{"compound": "lone Co atom adsorbed on Al(111) with both in-plane lattice constants expanded by 3%", "method": "r²SCAN+rVV10", "remark": "this method missed its lab check on metal adatoms; one such structure, met by chance", "adsorption energy from the free atom, once it has entered or rearranged the surface [eV]": -4.996}
{"compound": "H-decorated V_N near the interface between Al2O3 and GaN(0001)", "system": "interface 2 (Al2O3 on N-polar GaN(000-1)), 6.2 Å into the GaN", "method": "HSE06 hybrid DFT", "remark": "one site in one model; the passivant doesn't stay bonded at the defect; not checked against measurements", "binding energy (positive if bound) relative to interstitial H 5.1 Å into the GaN (Fermi level at the VBM of GaN) [eV]": -0.18, "binding energy (positive if bound) relative to interstitial H 5.1 Å into the GaN (Fermi level at mid-gap of GaN) [eV]": 0.60}
{"compound": "[Pt(NH3)3(H2O)]²⁺(aq) ⇌ [Pt(NH3)3(OH)]⁺(aq) + H⁺(aq)", "method": "ωB97M-V/SMD//B3LYP-D4 with 12 explicit outer waters", "remark": "this method missed its lab check; the method's mean absolute error on like measurements is 1.6 log units", "pKa at 25 °C": 1.6, "standard Gibbs energy of reaction at 25 °C [kJ/mol]": 8.9}
{"compound": "monoclinic As2Se3", "space_group": "P2_1/c, No. 14", "system": "Au at the As position (Au_{As}), Wyckoff position 4e, coordinated by 3 Se at 2.43 Å on average", "method": "G₀W₀@r²SCAN + r²SCAN+rVV10 relaxation energies", "remark": "spin-orbit coupling matters here, and is left out; less sure for a partly filled d or f shell; a lower state may be missing; a charge may not be stable; not converged with the cell's size; not checked against measurements", "transition level above valence band (+1/0) [eV]": 0.27}
{"compound": "monoclinic ZrO2", "space_group": "P21/c", "system": "Pt on Zr's site, charge -3, spin 1/2, about C1 symmetry", "method": "HSE06 hybrid DFT", "remark": "this charge is never the stable one", "net spin on all the O atoms [electrons]": 0.29, "net spin on all the Pt atoms [electrons]": 0.64, "net spin on all the Zr atoms [electrons]": 0.06}
{"compound": "clean GaN(10-10) surface", "system": "reaction NH3(g) → NH2* + H* (dissociative adsorption; NH2 goes to the Sc atom and H to the N atom) at two bonded surface atoms (bare Sc and bare N), A = 1.32 nm² per surface cell", "method": "r²SCAN+rVV10", "zero-point correction to the activation barrier (from the adsorbed state) [eV]": -0.16, "zero-point correction to the transition-state energy (relative to the separated reactants) [eV]": -0.06, "zero-point correction to the adsorption energy before reaction [eV]": 0.10, "zero-point correction to the reaction energy (from the separated reactants to the product) [eV]": 0.02}
{"compound": "3C-SiC", "system": "Re at the Si position (Re_{Si}), defect conc. 1E20/cm3, q = +1, 2 unpaired e⁻, excl. free-carrier scattering", "method": "PBEsol (partly with r²SCAN force constants) + T-matrix and Boltzmann transport", "remark": "the same calculation in r2SCAN missed its lab check on dopants that give free carriers; the defect's scattering is probably a little low; leaves out scattering by the defect's spin or reorientation", "lattice thermal conductivity at 200 K [W/(m K)]": 190, "lattice thermal conductivity at 400 K [W/(m K)]": 133, "lattice thermal conductivity at 600 K [W/(m K)]": 101}
{"compound": "the gas-phase protolysis W(NH2)2Br3 + NH3 → W(NH2)3Br2 + HBr", "method": "r²SCAN-D4//ωB97X-D3(BJ)", "remark": "the same calculation in ωB97M-V missed its lab check on activation energies; the saddle lies below the separated products; strong spin-orbit coupling is left out", "activation enthalpy at 298 K (from separated reactants, doublet path) [kJ/mol]": -3.4}
{"compound": "rhombohedral BaTiO3", "system": "P interstitial (P_{i})", "method": "r²SCAN with HSE06 band edges", "remark": "a lower state may be missing; an unsure finite-size correction; the host's gap is unsure", "transition level above valence band (+5/+3) [eV]": 1.65, "transition level below conduction band (+5/+3) [eV]": 2.31}
{"compound": "reaction Hf(CH3O)(MeCp)2N* → Hf(CH3O)(MeCp)2* + N* on Hf/N-terminated HfN(100)", "method": "RPBE//rev-vdW-DF2", "remark": "this method puts whole depositions too far uphill", "reaction energy (each species adsorbed separately) [eV]": 2.59}
{"compound": "one oxygen atom on suspended monolayer 1H-WSe2 with a single top-side selenium vacancy", "method": "HSE06-D3(BJ) on r²SCAN+rVV10 geometries", "remark": "barely checked against measurements; a lower site may be missing", "binding energy (at its deepest site, against the free atom, positive if bound) [eV]": 7.14, "energy relative to ½ O2 (at its deepest site) [eV]": -4.46, "energy relative to an adatom on the pristine sheet (at its deepest site) [eV]": -4.98}
{"compound": "otherwise H-covered Si(001)-2×1", "system": "band of the symmetric Si-H stretch of SiH3 bonded to Si (one mode per cell) at the reacting site after the step Si2H6(g) → SiH3* + SiH3* (at neighbouring atoms of two dimers in one row (bare Si and bare Ge)), 2.4 nm² cell", "method": "r²SCAN+rVV10", "remark": "not checked against measurements; the product may have lower forms", "infrared intensity (per cell, field normal to the surface) [km/mol]": 11}
{"compound": "β-Si3N4", "system": "Bi at the Si position (Bi_{Si}), q = -1, Bi relaxed off-site to a vacancy–interstitial-like geometry, no electron–phonon scattering, defect density 1e20 cm⁻³", "method": "HSE06 (partly with r²SCAN force constants) + T-matrix and Boltzmann transport", "remark": "the same calculation in r2SCAN missed its lab check on dopants that give free carriers; the defect's scattering is probably a little low; this method makes the pure crystal's conductivity far too high", "lattice thermal conductivity at 300 K (perpendicular to c) [W/(m K)]": 39.5, "lattice thermal conductivity at 300 K (along c) [W/(m K)]": 72.6}
{"compound": "CoCp(CO)2 adsorbed on fluorinated bixbyite In2O3(111), with 3.4 bridging F per nm²", "system": "associative (non-dissociative) adsorption at 0.56 nm⁻²", "method": "r²SCAN+rVV10", "net Bader charge on the adsorbate [e]": 0.11, "vacuum level shift on adsorption [eV]": -0.89}
{"compound": "amorphous gallium zinc oxide with an atomic Ga:Zn ratio of 1:1", "system": "O atom (neighbours Ga at 1.92 Å (which has 4 O), Ga at 1.93 Å (4 O), Zn at 2.08 Å (4 O), Ga at 2.18 Å (5 O)), non-defective cell, melt-quench realization 3, spectrum broadened by 1 eV, photon energies calibrated using the experimental ZnO peak", "method": "r²SCAN with half a core hole", "remark": "such values missed their lab check; a learned potential made the glass", "onset of the O K-edge absorption (where the cross-section reaches 0.25 Mb) [eV]": 533.28, "centroid of the O K-edge absorption (over 528 to 548 eV) [eV]": 538.66, "peak energy of the O K-edge absorption (1st of 2 peaks) [eV]": 535.4, "peak energy of the O K-edge absorption (2nd of 2 peaks) [eV]": 537.2}
{"compound": "O vacancy with added H near the amorphous ZrO2/amorphous Al2O3 interface", "system": "within non-crystalline ZrO2, 5.4 Å from interface no. 1", "method": "HSE06 hybrid DFT", "remark": "one site in one model; a metastable level; the passivant doesn't stay bonded at the defect; includes a wider rearrangement of the stack; this method missed its lab check", "transition level above valence band of amorphous ZrO2 (+3/+2) [eV]": 4.05}
{"compound": "Pd2Al3", "space_group": "P-3m1", "system": "N at a vacancy of Pd near Pd on Al's site, replacing one 2d Al atom", "method": "r2SCAN meta-GGA", "distance from the N defect atom to the nearest Pd site of the perfect lattice [Å]": 1.37}
{"compound": "Si2Cl6 on the Si-terminated (111) facet of TiSi2 (C54 structure) after preadsorption of 1.7 C6H6 per nm²", "system": "in-plane cell area 1.82 nm²", "method": "r²SCAN+rVV10//rev-vdW-DF2", "remark": "the same calculation in rev-vdW-DF2 missed its lab check on clean surfaces; the clean surface's cell may differ in width", "change in adsorption energy from the clean surface (positive if weaker) [eV]": -0.18}
{"compound": "the reaction N2H4* → 2 NH2* on Ir(111) precovered with 1.2 (EtCp) per nm²", "system": "1.61 nm² cell", "method": "harmonic transition-state theory on r²SCAN+rVV10//rev-vdW-DF2", "remark": "the same calculation in rev-vdW-DF2 missed its lab check on clean surfaces' barriers; any barrier to entering the layer is left out", "log10 of the reaction probability per collision from the gas (300 °C, if the layer doesn't block it)": 0.0}
{"compound": "O(2×1)/Mo(110) with threefold-hollow adsorption at θ_O = 0.5", "system": "O atom (bonded to C, and to 2 Mo of the surface; one of 2 alike) of intact adsorbed tricarbonyl(1,3-cyclohexadiene)ruthenium, at a coverage of 0.89/nm²", "method": "PBEsol ΔSCF on r²SCAN+rVV10 geometries", "remark": "not checked against measurements; a bond of the surface opens", "core-level O 1s binding-energy shift (relative to O bonded to C in gaseous Ru(chd)(CO)3, after adding the adsorbate-free surface's work function) [eV]": -2.38}
{"compound": "α-cristobalite SiO2(101) with a single-silanol surface concentration of 4.9 × 10¹⁴ cm⁻²", "system": "reaction O-SiH2(NMe2)* + H2O → O-SiH2(OH)* + HNMe2 (co-reactant's ligand exchange; following O-H* + SiH2(NMe2)2 → O-SiH2(NMe2)* + HNMe2; the grafted Si is bonded to one O of the surface), in-plane supercell area of 1.63 nm²", "method": "RPBE//r²SCAN+rVV10", "remark": "r2SCAN+rVV10 missed its lab check on barriers", "activation barrier (from the adsorbed state) [eV]": 0.82, "transition-state energy (relative to the separated reactants) [eV]": 0.45, "reverse barrier (from the adsorbed products) [eV]": 0.74, "overall barrier (largest rise from any state to a later one, desorption included) [eV]": 0.82}
{"compound": "protolytic elimination of CH4 from Sn(CH3)4 + CH3OH to form Sn(CH3O)(CH3)3 in the gas phase", "method": "CCSD(T)//ωB97X-D3(BJ)", "remark": "the same calculation in ωB97M-V missed its lab check on activation energies; its basis overbinds saddles with such heavy atoms, so the barrier is probably too low", "activation enthalpy at 298 K (from separated reactants, singlet path) [kJ/mol]": 131.9}
{"compound": "bare θ-TaN(0001), ending in Ta", "system": "recoil ejection of N from the surface, kick along the outward normal to the N atom, which has 6 N-Ta bonds to the surface and lies 1.47 Å below the highest atom, 0.89 nm² cell at 0 K", "method": "RPBE on r²SCAN geometries", "remark": "not checked against measurements", "frozen-atom removal energy (to take neutral N far away with every atom frozen) [eV]": 8.65}
{"compound": "bare Ru(0001)", "system": "Co atom (bonded to 4 C and Co, and to 2 Ru of the surface; one of 2 alike) of intact adsorbed dicobalt hexacarbonyl tert-butylacetylene, coverage 0.63 per nm²", "method": "r²SCAN ΔSCF on r²SCAN+rVV10 geometries", "remark": "not checked against measurements; partly dissociated, with a bond stretched by over 18%; less sure for a transition metal in a compound", "core-level Co 2p3/2 binding-energy shift (relative to Co bonded to 5 C and Co in gaseous CCTBA, after adding the adsorbate-free surface's work function) [eV]": -2.62, "initial-state part of the Co 2p3/2 shift (relative to Co bonded to 5 C and Co in gaseous CCTBA, after adding the adsorbate-free surface's work function) [eV]": -0.36, "final-state (screening) part of the Co 2p3/2 shift (relative to Co bonded to 5 C and Co in gaseous CCTBA, after adding the adsorbate-free surface's work function) [eV]": -2.26}